1. diamond cubic Si (Fd-3m), Bi on Si's site next to interstitial Si, charge -1, Cs symmetry: r²SCAN (remark: further local modes may be missing) minimum Si–Si distance at the defect (64-site cell, 1 k-point) 2.252 Å, total spin moment m$_{spin}$ 0 μ_B
2. Si0.5Ge0.5(100)-(2×1), with one H on each dimer atom, surface Si atom (bonded to Si and Ge, and to 2 F of the adsorbate; level with the adsorbate-free surface's top heavy atom) beside reacted SF6 (split into F4S (with no bond to the surface) and 2 × F (on Si)), coverage 0.82 per nm²: r2SCAN+rVV10 (remark: one random arrangement of the alloy; other products may be lower) r(Si-Si) 2.34 Å, Si–Ge bond length 2.38 Å, shortest Si–F bond length to the adsorbate 1.60 Å, largest Si(surface)–F(adsorbate) bond distance 1.61 Å
3. bare C54-TiSi2(001), surface Si atom (bonded to Si and 4 Ti, and to P of the adsorbate; 0.1 Å above the adsorbate-free surface's top heavy atom) beside reacted PH3 (split into PH2 (on Si and Ti) and H (on Si and Ti)), coverage 0.64 per nm²: r2SCAN+rVV10 (remark: the thin slab distorts; the surface is metastable, as it has a lower form; other products may be lower) r(Si-Si) 2.55 Å, min. Si-Ti bond distance 2.65 Å, longest Si–Ti bond length 3.06 Å, r(Si_surf–P_ads) 2.29 Å
4. gaseous neopentasilane (Si5H12), Si atom (bonded to 4 Si), isolated molecule: r2SCAN+rVV10 r(Si-Si) 2.34 Å